Computed values

crystal, symmetry, method, remark, result
thallium antimony sulfide, P2_1/m, DFT (PBE), -, largest principal effective mass of holes 0.87 m_e; hole DOS mass 1.37 m_e; separation ΔE between the top valence band and the next lower band at the hole band edge 0.45 eV; closest approach in energy of the top valence band to the next lower band around the VBM 0.18 eV; maximum electron or hole effective mass over all directions 0.87 m_e
Sr2GaNbO6, R-3m, r2SCAN+rVV10, -, largest principal effective mass of holes 36.08 m_e; separation ΔE between the top valence band and the next lower band at the hole band edge 0.07 eV; smallest splitting between the lowest and next conduction bands near the conduction band minimum 0.14 eV; closest approach in energy of the top valence band to the next lower band around the VBM 0.02 eV; absolute CBM offset between spin channels 0.00 eV; absolute VBM offset between spin channels 0.00 eV
CaBi2Br2, P-3m1, r2SCAN+rVV10, or more, largest principal effective mass of holes 50 m_e
rhombohedral germanium monoselenide, -, DFT (r2SCAN), -, largest principal effective mass of holes 0.16 m_e; separation ΔE between the top valence band and the next lower band at the hole band edge 2.52 eV; smallest splitting between the lowest and next conduction bands near the conduction band minimum 0.48 eV; closest approach in energy of the top valence band to the next lower band around the VBM 2.42 eV; absolute CBM offset between spin channels 0.00 eV; absolute VBM offset between spin channels 0.00 eV
Ac3AlO6, Cmc21, DFT (r2SCAN), -, largest principal effective mass of holes 3.87 m_e; separation ΔE between the top valence band and the next lower band at the hole band edge 0.19 eV; smallest splitting between the lowest and next conduction bands near the conduction band minimum 0.95 eV; closest approach in energy of the top valence band to the next lower band around the VBM 0.00 eV; absolute CBM offset between spin channels 0.00 eV; absolute VBM offset between spin channels 0.00 eV
InAlS3, Cmc2_1, r2SCAN+rVV10, -, largest principal effective mass of holes 3.34 m_e; separation ΔE between the top valence band and the next lower band at the hole band edge 0.47 eV; smallest splitting between the lowest and next conduction bands near the conduction band minimum 0.81 eV; closest approach in energy of the top valence band to the next lower band around the VBM 0.06 eV; mean valence-band hole mass parallel to the layers 1.90 m_e
MnGeAs2, I-42d, DFT (r2SCAN), -, largest principal effective mass of holes 1.49 m_e; separation ΔE between the top valence band and the next lower band at the hole band edge 0.00 eV; smallest splitting between the lowest and next conduction bands near the conduction band minimum 0.06 eV; closest approach in energy of the top valence band to the next lower band around the VBM 0.00 eV
Sn2P2Se6, R-3, r2SCAN+rVV10, -, largest principal effective mass of holes 1.04 m_e; separation ΔE between the top valence band and the next lower band at the hole band edge 0.59 eV; smallest splitting between the lowest and next conduction bands near the conduction band minimum 0.99 eV; closest approach in energy of the top valence band to the next lower band around the VBM 0.33 eV; absolute CBM offset between spin channels 0.00 eV; absolute VBM offset between spin channels 0.00 eV
Cs3SbO3, P2_13, DFT (r2SCAN), -, largest principal effective mass of holes 4.45 m_e; separation ΔE between the top valence band and the next lower band at the hole band edge 0.00 eV; smallest splitting between the lowest and next conduction bands near the conduction band minimum 0.00 eV; closest approach in energy of the top valence band to the next lower band around the VBM 0.00 eV; absolute CBM offset between spin channels 0.00 eV; absolute VBM offset between spin channels 0.00 eV
InSnTeI, Pmn2_1, DFT (r2SCAN), -, largest principal effective mass of holes 0.79 m_e; separation ΔE between the top valence band and the next lower band at the hole band edge 0.27 eV; smallest splitting between the lowest and next conduction bands near the conduction band minimum 1.39 eV; closest approach in energy of the top valence band to the next lower band around the VBM 0.09 eV
tribarium tungstate, Fm-3m, DFT (r2SCAN), -, largest principal effective mass of holes 3.53 m_e; separation ΔE between the top valence band and the next lower band at the hole band edge 0.00 eV; smallest splitting between the lowest and next conduction bands near the conduction band minimum 1.12 eV; closest approach in energy of the top valence band to the next lower band around the VBM 0.00 eV
AgBiSCl2, Cmcm, DFT (r2SCAN), -, largest principal effective mass of holes 3.42 m_e; separation ΔE between the top valence band and the next lower band at the hole band edge 0.49 eV; smallest splitting between the lowest and next conduction bands near the conduction band minimum 0.72 eV; closest approach in energy of the top valence band to the next lower band around the VBM 0.39 eV; absolute CBM offset between spin channels 0.00 eV; absolute VBM offset between spin channels 0.00 eV
2H-LiNbSe2, -, DFT (r2SCAN), -, largest principal effective mass of holes 0.71 m_e; separation ΔE between the top valence band and the next lower band at the hole band edge 0.92 eV; smallest splitting between the lowest and next conduction bands near the conduction band minimum 0.50 eV; closest approach in energy of the top valence band to the next lower band around the VBM 0.53 eV
BaYCuSe3, Cmcm, r2SCAN+rVV10, -, largest principal effective mass of holes 1.44 m_e; separation ΔE between the top valence band and the next lower band at the hole band edge 0.09 eV; smallest splitting between the lowest and next conduction bands near the conduction band minimum 0.47 eV; closest approach in energy of the top valence band to the next lower band around the VBM 0.02 eV
Tl2SrS2, R-3m, DFT (r2SCAN), -, largest principal effective mass of holes 0.67 m_e; hole DOS mass 0.45 m_e; separation ΔE between the top valence band and the next lower band at the hole band edge 1.20 eV; closest approach in energy of the top valence band to the next lower band around the VBM 1.10 eV; larger of the average electron and hole effective masses 1.01 m_e
kotoite (magnesium orthoborate), -, DFT (r2SCAN), -, largest principal effective mass of holes 15.9 m_e; separation ΔE between the top valence band and the next lower band at the hole band edge 0.08 eV; smallest splitting between the lowest and next conduction bands near the conduction band minimum 0.88 eV; closest approach in energy of the top valence band to the next lower band around the VBM 0.00 eV; absolute CBM offset between spin channels 0.00 eV; absolute VBM offset between spin channels 0.00 eV